First-principles data

| crystal | theory | remark | activation energy E$_{a}$ (reference: reactants adsorbed separately) [eV] |
|---|---|---|---|
| the reaction MoCp2Cl2* + Si* → MoCp2Cl* + SiCl* on Mo(110) | RPBE//rev-vdW-DF2 | the barrier may be too low, as DFT didn't follow the whole path; the barrier may be far too high, as the path may not begin at the reactant's lowest pose | 0.73 |